Simulation summary

An O atom (bonded to 3 Ga; 3.12 Å from the defect) at an O vacancy (charge +2; the missing O was bonded to 3 Ga; nearest metals Ga at 1.5 Å, Ga at 2.0 Å, Ga at 2.8 Å, Ga at 3.0 Å and Ga at 3.4 Å) in Ga-Zn-O in the amorphous phase (Ga:Zn at. ratio 5:1) was studied in DFT (r2SCAN) (remark: such values missed their lab check; a learned potential made the glass), where its nuclear quadrupole coupling constant C_Q of ¹⁷O equals 5.97 MHz and its η (EFG) equals 0.34.
Within hybrid DFT (HSE06), a Ga vacancy near the interface of SiO2 on the polar faces of Al0.25Ga0.75N (1.2 Å into the Al0.25Ga0.75N from interface 2, the N face, (000-1), of Al0.25Ga0.75N against SiO2, at a site bonded to 4 N) (remark: one site in one model; the defect moves or rebonds away from this site; includes a wider rearrangement of the stack; not converged with the cell's size; this method missed its lab check; includes rebonding) is found to have an E_T,vert(+3→+2) − E_V(Al0.25Ga0.75N) of 2.57 eV, a lattice relaxation energy following the vertical +3 → +2 transition of 1.54 eV and a mass-weighted atomic displacement on charge capture or emission, ΔQ (+3/+2) of 6.8 amu^½ Å.
A Si dangling bond (backed by two Si and one Ge, a centre of the Pb family) near the interface of SiO2/Si0.75Ge0.25(001) strained to Si (0.9 Å into the Si0.75Ge0.25 from interface 1, total charge 0, reaction: Si-H + NH3 → Si-NH2 + H2) was studied in HSE06 + transition-state theory with a kT/h prefactor (remark: one path at one site in one model; not checked against measurements), where its log10(k_f/s⁻¹) with zero-point energy correction at 125 °C equals -3.5, its log10(k_f/s⁻¹) with zero-point energy correction at 400 °C equals 3.4, its decadic logarithm of the ZPVE-corrected rate constant of the reverse reaction in s⁻¹ at 125 °C equals -3.4 and its decadic logarithm of the ZPVE-corrected rate constant of the reverse reaction in s⁻¹ at 400 °C equals 3.5.
The reaction Ga-O-H* + InMe3 → Ga-O-InMe2* + CH4 (next cycle's ligand exchange; following O-H* + GaMe3 → O-GaMe2* + CH4 and then O-GaMe2* + H2O → O-GaMe(OH)* + CH4 and then O-GaMe(OH)* + H2O → O-Ga(OH)2* + CH4; the grafted Ga is bonded to one O and one OH of the surface) on α-cristobalite SiO2(101) with a single-silanol density of 4.9 nm⁻² (1.63 nm² cell) was studied in transition-state theory on HSE06-D3(BJ)//r2SCAN+rVV10 (remark: r2SCAN+rVV10 missed its lab check on barriers; the reference surface relaxed to a lower form; the starting fragment isn't quite the equation's), where its log10 of the rate constant (s⁻¹) for reaction from the adsorbed state at 100 °C equals 7.9, its log10 of the rate constant (s⁻¹) for reaction from the adsorbed state at 200 °C equals 9.0, its log10 of the rate constant (s⁻¹) for reaction from the adsorbed state at 300 °C equals 9.7 and its log10 of the rate constant (s⁻¹) for reaction from the adsorbed state at 400 °C equals 10.1.
the dissociation of adsorbed CCHCHCHC into adsorbed CCHCHCC and H on the Al/Ru-terminated RuAl(110) surface was studied in harmonic transition-state theory on RPBE//rev-vdW-DF2, where its log10(k_f/s⁻¹) at 200 °C equals -1.1, its log10(k_f/s⁻¹) at 300 °C equals 1.4, its log10(k_f/s⁻¹) at 400 °C equals 3.2 and its log10 of the site-normalized backward rate constant in s⁻¹ at unit coverages, 300 °C equals 5.2.
Within hybrid DFT (HSE06), Al_In-F complex near the a-HfO2/a-In2O3 interface (6.7 Å into the amorphous In2O3 from interface 1) (remark: one site in one model) is found to have a net spin magnetic moment in charge state +2 of 1 μB and a Hirshfeld spin on the main spin-bearing atom, O, q = +2 of 0.50 μB.
the reaction Rh(CH2CHCH2)(CO)2* → Rh(CH2CHCH2)(CO)* + CO* on Rh(111) precovered with 9.9 H per nm² (1.01 nm² cell) was studied in harmonic transition-state theory on RPBE//rev-vdW-DF2 (remark: may be too fast, as any rise to the separated fragments isn't counted), where its log10(k_f/s⁻¹) at 200 °C equals 11.1, its log10(k_f/s⁻¹) at 300 °C equals 11.3, its log10(k_f/s⁻¹) at 400 °C equals 11.5 and its decadic logarithm of the reactive sticking coefficient at 300 °C in the absence of blocking by the layer equals 0.0.
Within hybrid DFT (HSE06), a mercury-on-gallium substitution in zinc-blende GaAs [F-43m] (in its lowest form at each charge) is found to have a one third of the trace of the isotropic elastic dipole tensor, Tr(P)/3, in the -1 charge state with the Fermi energy at the valence-band edge (positive if the defect expands the lattice) of 4.3 eV.
Within harmonic transition-state theory on rev-vdW-DF2, the reaction SiH4* → SiH3* + H* on Ni/Si-terminated NiSi(111) precovered with 6.9 Cl per nm² (1.16 nm² cell) (remark: this method missed its lab check on clean surfaces' barriers; any barrier to entering the layer is left out) is found to have a decadic logarithm of the reactive sticking coefficient at 300 °C in the absence of blocking by the layer of -3.7.
Within r2SCAN on r2SCAN+rVV10 geometries, a Sn atom (in C2H7O3Sn; bonded to 3 O, and to 2 O of the surface) of the adsorbed product of the step O-Sn(OMe)3* + H2O → O-Sn(OH)(OMe)2* + MeOH (earlier: Sn(OMe)4 monomer binds at O-H and loses OMe as MeOH) on hydroxylated wurtzite ZnO(0001), with 5.6 bridging OH per nm² (coverage 0.92 per nm²) (remark: the slab has an unscreened polarization field; the product may have lower forms) is found to have a Q_Bader of Sn (ground state) of 2.44 e, a Bader charge on Sn in the core-hole state, including the charge of the hole of 2.72 e and a number of electrons gained by the adsorbate on core-hole formation from Bader analysis, which overestimates the charge transfer of 0.39.
The recoil ejection of S from the surface of S/Mo(110) at a coverage of 7.2 atoms/nm² (kick along the outward normal to the S atom, which has 4 S-Mo bonds to the surface and lies 0.01 Å below the highest atom, 0.84 nm² cell at 0 K) was studied in RPBE on r2SCAN geometries (remark: the same calculation in r2SCAN missed its lab check on differences between elements' cohesive energies), where its frozen-geometry removal energy E_rem of neutral S equals 5.33 eV.
A pair made of a titanium-on-hafnium substitution and a fluorine-on-oxygen substitution in orthorhombic HfO2 [Pca21] (charge +2, spin 1/2, on the O site with 3 Hf at a mean 2.10 Å, about C1 symmetry, nucleus: Ti with 6 O at 1.88 to 2.10 Å and 1 F at 2.47 Å, part of the defect, 2.1 Å from the atom with the most spin) was studied in PBEsol on HSE06 geometries (remark: transition-metal guests' couplings missed their lab check; the electron may be partly the host's own; the orbital term is left out, and may be large), where its dipolar hyperfine constant T for ⁴⁷Ti (A∥ = a_iso + 2T) equals 0.17 MHz.
A nitrogen-on-oxygen substitution in hexagonal La2O3 [P-3m1] (net spin 0 μB at charge +1 and 1 μB at charge 0, in a metastable form at charge +1) was studied in HISS (remark: one charge is never the lowest (negative U); a lower electronic state was found; such values missed their lab check), where its reorganization energy in charge state +1, from the optimized geometry of charge state 0 equals 0.82 eV, its mean number of phonons emitted (Huang–Rhys factor) on relaxing in charge state +1 from the charge 0 geometry equals 27, its energy of the effective phonon mode at charge +1, 1D configuration coordinate for the +1/0 transition equals 23 meV, its reorganization energy in charge state 0, from the optimized geometry of charge state +1 equals 0.91 eV, its mean number of phonons emitted (Huang–Rhys factor) on relaxing in charge state 0 from the charge +1 geometry equals 30 and its energy of the effective phonon mode at charge 0, 1D configuration coordinate for the +1/0 transition equals 24 meV.
AsGaIn≡As• near Al2O3 on As-terminated In0.5Ga0.5As(001) (1.4 Å into the In0.5Ga0.5As from interface 2, the lower As-terminated (001) face of In0.5Ga0.5As against Al2O3, total charge 0, reaction: among the atoms of As-H + HCl, a step that breaks As-H, As-H and Ga-As and forms As-As and H-H) was studied in HISS (remark: one path at one site in one model; not checked against measurements), where its E_FS − E_IS equals 1.26 eV.
Within ωB97X-D3(BJ), the gas-phase conversion of IrF6 to Ir(OOH)F5 via protonolysis by H2O2 with release of HF is found to have an entropy change from the separated reactants to the quartet transition state at 298 K and 1 bar of -120.5 J/(mol K) and a zero-point part of the activation enthalpy, quartet route, from infinitely separated reactants of -2.8 kJ mol⁻¹.
one Sc atom replacing one Al atom 5.7 Å under the Al-terminated (100) face of NiAl was studied in BEEF-vdW on rescaled rev-vdW-DF2 geometries (remark: the same calculation in rev-vdW-DF2 missed its lab check on pure metals; the clean slab may be magnetic), where its E_sub (Sc replacing Al, solid Sc and Al as references) equals 0.56 eV.